First-principles data

Task: estimate the LAK on r2SCAN geometries result for SnO2 (P42/mnm) at a substitutional As doping level of 5.7×10²⁰/cm³ (2.08% of Sn positions) (periodic dopants in the neutral charge state, lattice vectors of the r2SCAN-relaxed undoped host, spin-orbit effects omitted) (remark: the same calculation in HSE06 missed its lab check).
Answer: optical bandgap increase with E_F raised rigidly in the undoped host bands to give the same electron count 0.990 eV, optical mass for the same number of electrons added to the frozen bands of the undoped host 0.350 m_e and unscreened plasmon energy of the undoped host at matched electron density in the rigid-band approximation (RBA) 1.50 eV

Q: What does PW6B95-D3(BJ)//ωB97X-D3(BJ) (ωB97X-V for some structures) give for the CoCl(CO)3···SiCl3CH2CHCH2 product complex formed by gas-phase ligand exchange between Co(CH2CHCH2)(CO)3 and SiCl4 (spin multiplicity 1) (remark: not checked against measurements)?
A: The relative enthalpy at 298 K (vs. separated reactants) is 4.3 kJ/mol.

Q: What does DFT (r2SCAN) give for In(Al) in V2AlC (vanadium aluminum carbide) [No. 194] (remark: not checked against measurements)?
A: The dissolution energy of In with elemental bulk In and Al as reference states is 0.84 eV.

Task: estimate the PBEsol ΔSCF on r2SCAN geometries result for the Vac(Sb)-Vac(Ga) complex in cubic gallium antimonide (charge -2, atom: Sb with 3 Ga at 2.64 Å, 2.3 Å from the defect) (remark: such values missed their lab check, which had only other elements; one k-point can split like atoms by about 0.3 eV).
Answer: change in antimony 3d binding energy from its perfect-crystal value -0.87 eV

Task: estimate the DFT (LDA) result for HfO2 in the polar orthorhombic (Pca2₁) phase with anion-site N (3.12%) and compensating vacancies on 1.56% of the O sites (epitaxially matched to polar-phase (111) at +2% in-plane biaxial strain, oriented to minimize its own energy, Hf32O61N2 cell) (remark: not checked against measurements).
Answer: energy referenced to the polar Pca21 film 0.0 meV per formula unit

Task: estimate the r2SCAN+rVV10//rev-vdW-DF2 result for N2H4(ad) on a Rh(211) slab preloaded with 1.7 acac ligands per nm² (1.78 nm² cell, acac: acetylacetonate) (remark: the same calculation in rev-vdW-DF2 missed its lab check on clean surfaces; the slab's lower magnetic state isn't used; the clean surface's cell may differ in width).
Answer: ΔE_ads relative to the clean surface (positive = weaker adsorption) -0.09 eV

Q: What does DFT (r2SCAN) give for an α-In2Se3-type monolayer of Al2O3 (relaxed from a polar start, fourfold metal below and sixfold above) (remark: not checked against measurements; another form is lower than the polar one)?
A: The VBM relative to the vacuum level above is -9.052 eV.

Q: What does r2SCAN-D4/SMD//B3LYP-D4 give for the reaction of Si(NHSiH3)3-NH2 (cluster model of silicon nitride) with HO2⁻ in water that cleaves the Si-N bond of the cluster while leaving the O-O bond of HO2⁻ intact (3 additional explicit H₂O, etchant at 1 mol L⁻¹, associative reaction path) (remark: this method missed its lab check; ωB97M-V's Si-N barriers are far below those from measured etch rates)?
A: The Gibbs free energy of activation ΔG‡ at 25 °C for the greatest climb from the reactants or any previously reached minimum is 36.0 kJ/mol and the lg(k/s⁻¹) per bond from Eyring theory at 25 °C and c(etchant) = 1 mol/L is 6.5.

Task: estimate the r2SCAN ΔSCF on r2SCAN+rVV10 geometries result for an O atom (bonded to C, and to 3 Ta of the surface) of intact adsorbed acetic acid on adsorbate-free Ta (110) facet (adsorbed at an areal density of 0.81/nm²) (remark: at best metastable, as a reacted form is lower).
Answer: O 1s core-level binding energy (CLBE, Fermi-level reference, aligned to one measured peak) 532.13 eV

Task: estimate the HISS result for H_i defect in amorphous Ga-Zn oxide, cation ratio Ga:Zn = 1:2 (Δμ = 0 relative to ½H2, E_F = CBM, sample 3 with 156 atoms) (remark: a learned potential made the glass; not checked against measurements).
Answer: formation energy E_f at the most favorable site for OH with two neighboring trapped electrons at charge -1 -0.02 eV

Task: estimate the r2SCAN with semicore states result for an O atom (bonded to 2 In and 1 Ga at 1.88 to 2.15 Å) in amorphous In-Ga oxide (In:Ga = 1:1) (defect-free, quenched sample 6) (remark: such values missed their lab check; a learned potential made the glass).
Answer: ¹⁷O quadrupole coupling C_Q (eQV_zz/h) 4.46 MHz

Q: What does ωB97M-V/C-PCM//B3LYP-D4 give for the breaking of the Si-N bond of the SiN_x model cluster Si(NH2)2(OH)-NH2 by the HF/H3O⁺ pair in water (associative mechanism, not the lowest pathway located, 3 additional explicit waters, preformed etchant complex at 1 mol/L) (remark: this method missed its lab check; ωB97M-V's Si-N barriers are far below those from measured etch rates)?
A: The Gibbs free energy of activation ΔG‡ at 25 °C for the greatest climb from the reactants or any previously reached minimum is 42.2 kJ/mol.

Task: estimate the ωB97M-V/SMD//B3LYP-D4 result for the aqueous-phase oxidation of Si(OH)F2-CH2SiH3 at its Si-C bond by ethaneperoxoic acid (cluster model of either SiC or SiCO) (explicit solvation by 3 extra waters, 1 molar etchant, oxidation in more than one elementary step) (remark: this method missed its lab check).
Answer: relative electronic energy of the pre-reactive complex (separated reactants set to zero) -35.0 kJ/mol, electronic energy of the first transition state (Si–O bond formation with hydrogen transfer) with respect to the isolated reactants -6.4 kJ/mol, E_el(INT1, adduct) − E_el(separated reactants) -16.3 kJ/mol, ΔE(TS2) relative to separated reactants, Si-O bond formation with H transfer 10.5 kJ/mol, electronic energy of the second intermediate (adduct) relative to the isolated reactants -20.0 kJ/mol and ΔE_el(separated reactants → product complex) -359.6 kJ/mol

Task: estimate the HSE06 ΔSCF on r2SCAN geometries result for an O atom (neighbours Ga at 1.84 Å (which has 4 O), Zn at 1.91 Å (3 O), Zn at 1.99 Å (4 O); 3.03 Å from the defect) at an O vacancy (charge +2; the missing O was bonded to 1 Ga and 3 Zn; nearest metals Zn at 2.3 Å, Zn at 2.4 Å, Zn at 2.5 Å, Ga at 3.1 Å and Zn at 3.4 Å) in non-crystalline Ga-Zn oxide of metal composition Ga:Zn = 1:5 (remark: not checked against measurements; a learned potential made the glass; includes a lasting rearrangement of the glass; without the cell's charged background, about 0.2 eV higher per unit of positive charge).
Answer: ΔBE(O 1s) relative to the O mean in the defect-free film 0.51 eV

Q: What does hybrid DFT (HSE06) give for Cr on La's site in hexagonal La2O3 [P-3m1] (charge 0, spin 3/2, about Cs symmetry, nucleus: La with 7 O at 2.34 to 2.74 Å, 3.38 Å from the atom with the most spin, mean of 3 alike) (remark: hardly checked against measurements for such a metal; the isotropic part lacks core polarization)?
A: The principal ¹³⁹La hyperfine coupling of smallest magnitude is 9.13 MHz, the intermediate-magnitude principal value of the ¹³⁹La hyperfine tensor is 9.71 MHz and the largest-magnitude principal value of the HFC tensor A(¹³⁹La) is 11.3 MHz.

Q: What does hybrid DFT (HSE06) give for In on Sn's site next to In on Sn's site in rutile SnO2 [P42/mnm] (charge 0, spin 1, about Cs symmetry, nucleus: O with 2 Sn at 2.16 to 2.18 Å and 1 In at 2.30 Å, 3.33 Å from the atom with the most spin)?
A: The isotropic ¹⁷O HFCC is -25.4 MHz, the anisotropic part b of the ¹⁷O hyperfine interaction (A∥ = a_iso + 2b) is -65.6 MHz, the eQV_zz/h at the ¹⁷O nucleus is -13.6 MHz, the η is 0.26, the Voronoi spin population of the atom is 0.897 electrons and the integrated s spin density inside the atomic PAW sphere is 0.013 electrons.

Q: What does PBE0-D3(BJ)//ωB97X-D3(BJ) give for the vapor-phase conversion of In(CH3)3 to In(N(CH3)2)(CH3)2 by protonolysis with HN(CH3)2 (byproduct CH4)?
A: The Δ_rH(298 K) is -44.9 kJ/mol.

Task: estimate the rev-vdW-DF2 result for the reaction Ru(C6H6)(chd)* → Ru(cyclo[CCHCHCHCHCH])(chd)* + H* on Al-terminated RuAl(100) precovered with 22.3 Ru per nm² (1.61 nm² cell, chd: 1,3-cyclohexadiene) (remark: the barrier may be far too high, as the path may not begin at the reactant's lowest pose; the program warned about an electronic state; the search may have missed a lower arrangement of the layer; a lower path, on which other bonds change too, may exist; the barrier may be too low, as DFT didn't follow the whole path).
Answer: C–H distance in the transition state, breaking bond 1.55 Å, TS imaginary mode frequency with a frozen slab (absolute value) 760 cm^-1, total net Bader charge of the adsorbed species in the TS geometry -0.70 e and ΔZPE‡ (forward) -0.06 eV

Q: What does r2SCAN molecular dynamics give for the antimony recoil atom in AlSb (aluminum antimonide) [No. 216] (primary knock-on atom with 4 bonds to Al, given 14.3 eV of kinetic energy along [0.32 -0.48 1], 26° from head-on with a bonded neighbor, aimed 1.2 Å wide of the Al atom 2.4 Å ahead, one 144-atom simulation at 0 K)?
A: The recoil atom kinetic energy after 7.58 fs is 13.61 eV, the recoil atom kinetic energy after 10 fs is 13.07 eV, the recoil atom kinetic energy after 15.01 fs is 11.46 eV, the recoil atom kinetic energy after 23.33 fs is 8.38 eV, the recoil atom kinetic energy after 35.27 fs is 5.83 eV and the recoil atom kinetic energy after 50.4 fs is 4.20 eV.

Q: What does optB86b-vdW give for a bilayer of α-In2Se3-type Ga2Te3 (fourfold side down) in AbBcA CbBaC stacking (stacking order: bottom → top, anions: uppercase) (remark: not checked against measurements; rough, as the gap is nearly or fully closed; a layer's own planes slip at some shifts, so it may keep its form only by symmetry)?
A: The potential step (top vacuum minus bottom vacuum) is -875.8 mV, the ω_shear (rigid layers) is 12.8 cm^-1 and the rigid-layer breathing mode frequency is 19.6 cm^-1.

Q: What does RPBE + Boltzmann transport give for LiIr3 [Imm2] (remark: the same calculation in r2SCAN missed its lab check)?
A: The a-axis electron mean free path at 295 K, ρλ/ρ_ph is 5.41 nm, the phonon-limited electron mean free path at 295 K along the b axis, calculated as ρλ divided by the phonon-limited resistivity is 4.21 nm, the electron mean free path λ along c at 295 K, from the ρλ product and the phonon-limited resistivity is 4.56 nm, the current-weighted electron MFP along a at 295 K is 6.25 nm, the current-weighted electron mean free path along the b axis at 295 K is 4.95 nm and the current-weighted average electronic mean free path in the c direction at 295 K is 5.04 nm.

Q: What does DD-PBE0 on HSE06 geometries give for a defect pair of a substitutional vanadium impurity at the silicon site and a substitutional scandium impurity at the silicon site in 4H-silicon carbide (4H polytype, charge -1, spin 1/2, on the quasi-cubic site of Si and the quasi-cubic site of Si, about C1 symmetry, nucleus: V with 4 C at 1.88 to 2.00 Å, part of the defect and with the most spin) (remark: transition-metal guests' couplings missed their lab check; the orbital term is left out, and may be large)?
A: The A_iso(⁵¹V) is -63.5 MHz and the ⁵¹V anisotropic hyperfine coupling constant b (A_∥ = A_iso + 2b) is -88.5 MHz.

Q: What does LAK on r2SCAN geometries give for a Ga atom (bonded to 4 O; 3.08 Å from the defect) at an O vacancy holding one H (charge -1; as H on metal; the missing O was bonded to 2 In and 1 Ga; nearest metals Ga at 2.0 Å, In at 2.4 Å, In at 2.4 Å, Zn at 3.1 Å and Ga at 3.1 Å) in amorphous oxide with a metal composition of In:Ga:Zn = 2:1:3 (remark: such values missed their lab check; a learned potential made the glass; it may ionize in a larger cell; metals trap two of the electrons, and in HSE06 such forms are almost never as stable as charge +1; includes a lasting rearrangement of the glass)?
A: The NQCC C_Q for Ga-71 is 15.1 MHz.

Q: What does DD-PBE0 on HSE06 geometries give for the Y(Zr)-Ge(Zr) complex in baddeleyite (zirconia) (charge 0, spin 1/2, about C1 symmetry, nucleus: Zr with 7 O at 2.07 to 2.21 Å, 2.18 Å from the atom with the most spin) (remark: a lower, rearranged state exists; the isotropic part lacks core polarization)?
A: The ⁹¹Zr dipolar hyperfine term T (A∥ = a_iso + 2T) is 0.30 MHz.